Rb$_2$Sb$_2$Si [Ibam] (+1% (010) biaxial strain) was studied in HSE, where its cell length a equals 7.750 Å, its unit-cell parameter b equals 14.62 Å, its lattice constant c equals 7.103 Å, its D$_{calc}$ equals 3.651 g/cm3, its mean nearest-neighbour (NN) spacing equals 3.057 Å and its smallest first-neighbour distance of silicon equals 2.612 Å.
Within PBE0-1/3, As$_2$BiLi$_{12}$P [Imm2] is found to have a theoretical minimum vertical band gap of 2.936 eV.
CdMg$_2$Ti [P4/mmm] was studied in HSE12+SOC, where its V/N equals 19.6 Å3/atom.
Within SevenNet-l3i5 (machine-learned potential), AgFPbTe [P4/nmm] is found to have an elastic constant C$_{44}$ of 0.44 GPa, a ν$_H$ of 0.448, an aggregate compressional wave velocity V$_P$ of 2.442 km s⁻¹, a v$_t$ (polycrystal) of 0.750 km s⁻¹ and an elastic-constant Debye temperature T$_D$ of 88.70 K.
Within mBJ, CsFeIO$_6$ [P312] (at a pressure of 5 GPa) is found to have a largest local magnetic moment (spin contribution) of 1.652 μB and an optical transition energy (median) of 7.045 eV.
bcc strontium (+1.5% (111) biaxial strain) was studied in PET-OMAD-S (machine-learned potential), where its ΔE vs. the undeformed cell equals 2.444 meV per atom and its mean biaxial stress (tension positive) equals 0.498 GPa.
Within HSE, ScMnCl5 [C2/c] is found to have a net spin moment of 0.71 Bohr magnetons per atom.
GaRuV [P6$_3$/mmc] (in the VNiGa lattice) was studied in rMS-RPBEl, where its DOS within ~0.2 eV of E$_F$ equals 0.582 states/eV per atom.
AgCuGeHgTe$_4$ [Ama2] was studied in DFT-LDA (remark: doubtful: it includes the strain energy of another functional's geometry), where its formation enthalpy equals 0.10 eV per atom.
Within GW (G₀W₀@PBEsol), Ga$_5$H$_9$ [I4mm] (at a pressure of 2 GPa) is found to have a theoretical minimum vertical band gap of 3.535 eV and an optical transition energy (median) of 6.426 eV.
Ag$_7$Ir [Fm$\bar{3}$m] (at a pressure of 12 GPa) was studied in GGA-PBEsol, where its DOS within ~0.2 eV of E$_F$ equals 0.409 states/eV per atom.
Within MEAM (force field), CrFe$_2$Ni$_5$ [I4/mmm] is found to have a G$_H$ of 80.43 GPa, a modulus of elasticity (Hill average) of 210.7 GPa, an elastic constant C$_{11}$ of 305.8 GPa, an elastic constant C$_{12}$ of 105.7 GPa, an elastic constant C$_{13}$ of 143.4 GPa and an elastic constant C$_{33}$ of 265.9 GPa.